Simulation summary

formula	symmetry	case	measured	functional	remark	maximum zone-center phonon frequency (no LO-TO splitting) [cm⁻¹]
LaBiAl2O6	R3, no. 146	-	-	PBEsol	without LO-TO splitting	734
Fe2CoGe	P4/mmm	on the lattice of Fe2SiGe	-	PBEsol	without LO-TO splitting	302
CsK2Br3	P-3m1, no. 164	-	-	PBEsol	without LO-TO splitting	141
LiAgAl2S4	I-4, no. 82	-	-	r2SCAN	without LO-TO splitting	441
CGeSi4	Imm2, no. 44	-	-	PBEsol	without LO-TO splitting	579
rock salt zirconium monocarbide	-	-	zone-centre TO phonon = 13 THz (zone-centre optical mode, TO and LO not distinguished)	PET-OMAD-S (machine-learned potential)	without LO-TO splitting	399
ordered AlAs0.2Sb0.8	R3m, no. 160	+3% uniaxial strain along [1-100]	-	r2SCAN	without LO-TO splitting	356
AlBAs2	R3m, no. 160	+2% biaxial strain in the (0001) plane	-	PBEsol	without LO-TO splitting	630